Relaxed structures from a DFT study of Co substituting for Al at the Σ9 (221)[1-10] symmetric tilt grain boundary in CsCl-type NiAl

They can include metastable forms and reference structures, such as a clean host or a free molecule. Learned potentials proposed many of the starting structures, and made any amorphous part.

A bicrystal and its third vector (Al83CoNi84, net moment 2.5 μB), relaxed in r2SCAN:
168
Lattice="6.075 6.075 0.0035 -6.075 6.075 0.0035 0 0.0162 27.6738" pbc="T T T"
Al -4.052 4.304 0.305
Al -0.002 4.304 0.305
Al 4.048 4.304 0.309
Ni -0.002 2.119 1.279
Ni -4.052 6.532 1.348
Ni -0.002 6.533 1.346
Ni 4.048 6.532 1.345
Ni -2.029 8.196 1.283
Ni 2.024 8.196 1.279
Al -2.027 5.596 2.278
Al 2.023 5.596 2.281
Al -0.002 11.672 2.283
Al -2.026 2.752 2.738
Al 2.021 2.752 2.741
Ni -4.052 4.217 2.734
Ni -0.002 4.218 2.734
Ni 4.048 4.217 2.738
Al -0.002 8.827 2.739
Ni -0.002 1.601 3.656
Ni -2.028 7.678 3.656
Ni 2.024 7.678 3.653
Al -4.052 6.273 4.009
Al -0.002 6.276 4.003
Al 4.048 6.273 4.005
Ni -2.024 4.82 4.527
Ni 2.02 4.82 4.531
Ni -0.002 10.891 4.533
Al -0.002 3.531 5.034
Al -2.03 9.606 5.04
Al 2.026 9.606 5.036
Ni -2.023 2.173 5.439
Ni 2.019 2.173 5.442
Ni -0.002 8.256 5.434
Al 2.023 6.892 5.949
Al -0.002 0.809 5.955
Al -2.028 6.892 5.952
Ni -4.051 5.552 6.401
Ni -0.002 5.56 6.399
Ni 4.046 5.552 6.405
Al -2.024 4.197 6.906
Al 2.02 4.197 6.909
Al -0.002 10.274 6.915
Ni -0.002 2.833 7.399
Ni -2.033 8.92 7.404
Ni 2.029 8.92 7.4
Al -4.053 7.572 7.848
Al -0.002 7.59 7.835
Al 4.048 7.572 7.845
Ni -0.002 0.143 8.378
Ni -2.019 6.225 8.356
Ni 2.015 6.225 8.353
Al -4.047 4.879 8.784
Al -0.002 4.871 8.777
Al 4.043 4.879 8.787
Ni -2.023 3.55 9.292
Ni 2.019 3.55 9.295
Ni -0.002 9.651 9.307
Al -0.002 2.134 9.779
Al -2.027 8.213 9.773
Al 2.023 8.213 9.769
Ni -0.002 6.857 10.145
Ni -4.057 6.861 10.177
Ni 4.053 6.861 10.174
Al -2.029 5.598 10.862
Al 2.025 5.598 10.865
Al -0.002 11.662 10.95
Ni -4.051 4.126 11.077
Ni -0.002 4.126 11.079
Ni 4.047 4.126 11.081
Al -2.025 2.838 11.643
Al 2.021 2.838 11.647
Al -0.002 8.879 11.631
Ni -0.002 1.735 12.295
Ni -2.04 7.798 12.286
Ni 2.036 7.798 12.282
Ni -0.002 6.206 12.448
Ni -4.069 6.175 12.488
Ni 4.065 6.175 12.484
Al -0.002 3.833 13.555
Al -2.022 5.763 13.601
Al 2.018 5.763 13.604
Al -2.005 9.917 13.559
Al 2.002 9.917 13.555
Co -0.002 11.896 13.666
Al -4.078 7.856 14.157
Al -0.002 7.865 14.151
Al 4.074 7.856 14.153
Ni -2.014 3.971 15.098
Ni 2.01 3.971 15.102
Ni -0.002 10.066 15.081
Ni -4.015 5.622 15.219
Ni -0.002 5.641 15.194
Ni 4.011 5.622 15.223
Al -0.002 0.536 16.014
Al -2.019 6.62 16.114
Al 2.015 6.62 16.111
Al -0.002 3.365 16.579
Ni -4.052 7.978 16.569
Ni -0.002 7.988 16.565
Ni 4.048 7.978 16.566
Al -2.026 9.437 16.574
Al 2.022 9.437 16.57
Ni -0.002 10.62 17.45
Ni -2.037 4.533 17.457
Ni 2.033 4.533 17.461
Al -4.055 5.932 17.82
Al -0.002 5.931 17.828
Al 4.051 5.932 17.823
Ni -0.002 1.301 18.316
Ni -2.025 7.393 18.362
Ni 2.021 7.393 18.358
Al -2.023 2.603 18.852
Al 2.019 2.603 18.856
Al -0.002 8.685 18.854
Ni -0.002 3.953 19.249
Ni -2.028 10.03 19.255
Ni 2.024 10.03 19.251
Al -2.026 5.315 19.763
Al 2.022 5.315 19.766
Al -0.002 11.39 19.761
Ni -4.051 6.651 20.221
Ni -0.002 6.655 20.227
Ni 4.047 6.651 20.217
Al -0.002 1.931 20.715
Al -2.028 8.011 20.734
Al 2.024 8.011 20.73
Ni -2.025 3.289 21.216
Ni 2.021 3.289 21.22
Ni -0.002 9.367 21.217
Al -4.051 4.628 21.649
Al -0.002 4.626 21.651
Al 4.047 4.628 21.652
Ni -2.026 5.983 22.173
Ni 2.022 5.983 22.176
Ni -0.002 12.058 22.171
Al -4.053 7.331 22.606
Al -0.002 7.333 22.606
Al 4.049 7.331 22.602
Ni -0.002 2.573 23.111
Ni -2.028 8.652 23.119
Ni 2.024 8.652 23.115
Al -2.026 3.993 23.588
Al 2.022 3.993 23.591
Al -0.002 10.07 23.591
Ni -4.051 5.345 23.968
Ni -0.002 5.345 23.971
Ni 4.047 5.345 23.972
Al -0.002 0.537 24.687
Al -2.027 6.613 24.695
Al 2.023 6.613 24.692
Ni -4.052 8.08 24.909
Ni -0.002 8.083 24.906
Ni 4.048 8.08 24.905
Al -0.002 3.311 25.455
Al -2.027 9.388 25.462
Al 2.023 9.388 25.458
Ni -2.026 4.41 26.107
Ni 2.022 4.41 26.111
Ni -0.002 10.484 26.112
Ni -4.052 6.013 26.278
Ni -0.002 6.014 26.279
Ni 4.048 6.013 26.281
Al -0.002 0.371 27.432
Al -2.027 2.312 27.389
Al 2.023 2.312 27.392
Al -2.027 6.446 27.439
Al 2.023 6.447 27.436
Al -0.002 8.387 27.393
